Compound  Space group  System  Theory  Theoretical band gap Eg [eV]
Mg2O3Sr(100) surface  Immm, orthorhombic  slab thickness = 8.3 Å  r2SCAN+D3(BJ)-ATM  2.50
WIr2In  P4/mmm  (110) surface, 4.0 Å film  HSE06 hybrid DFT  0.00
Pd2AuAgSn4  P-3m1  (11-20) surface, 10.4 Å film  HSE06 hybrid DFT  0.00
Be3HgTe4  P-43m, cubic  -  HSE06 hybrid DFT  1.70
Ga4Rh(101) surface  P-421c, tetragonal  slab thickness = 7.9 Å  rSCAN  0.00
AgAl3Cu2In  Amm2, orthorhombic  -  DFT (PBEsol)  0.00
AgLaO(100) surface  P4/nmm, tetragonal  slab thickness = 6.0 Å  HISS+SOC  0.18
Rh2Sn2Sr(101) surface  I4/mmm, tetragonal  slab thickness = 4.1 Å  HSE06 hybrid DFT  0.00
AuBa4Sr(010) surface  P21/m, monoclinic  slab thickness = 16.7 Å  HSE06 hybrid DFT  0.00
PtSe5Ta  Cmcm, orthorhombic  2D sheet, 1 layer thick  HSE06+D3(BJ)  0.00
Al2GeLa8(001) surface  C2/m, monoclinic  slab thickness = 20.1 Å  HSE06 hybrid DFT  0.00
CuOSSc(100) surface  P4/nmm, tetragonal  slab thickness = 3.6 Å  HISS  2.83